Simulation summary

Formula	Space group	Case	Functional	Remark	Result
tetragonal ZnPb<sub>2</sub>Ge<sub>2</sub>O<sub>7</sub>	No. 113	P = 3 GPa	DFT (r2SCAN)	-	average volume per atom 14.7 Å3/atom
tetragonal Hf<sub>4</sub>CO	No. 109	-	SevenNet-0 (machine-learned potential)	-	energy per atom referenced to the Cmmm structure 4.31 meV/atom
orthorhombic InPd<sub>4</sub>Sn	No. 65	-	hybrid DFT (HSE06)	-	mean density of states in a window of roughly ±0.2 eV centred on E<sub>F</sub> 0.307 states/eV per atom
rhombohedral SnGeTe<sub>2</sub>	No. 166	-	WC	doubtful: it includes the strain energy of another functional's geometry	E<sub>f</sub> -0.18 eV per atom
oxammite (C<sub>2</sub>H<sub>10</sub>N<sub>2</sub>O<sub>5</sub>)	-	P = 2 GPa	LAK	doubtful	reciprocal of the direction-averaged inverse hole effective mass 4.269 mₑ
NiPS3	C2/m	+3% uniaxial strain along [100]	DFT (LDA)	-	net magnetization 0.00 Bohr magnetons per atom
orthorhombic CoZnO<sub>2</sub>	No. 47	-	PET-OMat-S (machine-learned potential)	doubtful	average volume per atom 10.1 Å3/atom
Ta2WS4Te2	P3m1	-	r²SCAN-L	-	mean density of states in a window of roughly ±0.2 eV centred on E<sub>F</sub> 0.752 states/eV per atom
CaMgCu2As2	P-3m1	-	r²SCAN+D3(BJ)	doubtful: the gap is so narrow that the bands may be crossed or inverted	calculated direct band gap 0.580 eV
1T-VSe<sub>2</sub>	-	P = 1.5 GPa	rVV10	-	ΔV/V -3.514 %
UNi2B2C	I4/mmm	+2.25% uniaxial strain along [110], other dimensions held	DFT (r2SCAN)	-	net magnetization 0.00 Bohr magnetons per atom
tetragonal NiTl<sub>2</sub>Cl<sub>5</sub>	No. 107	-	DFT (r2SCAN)	-	average volume per atom 28.2 Å3/atom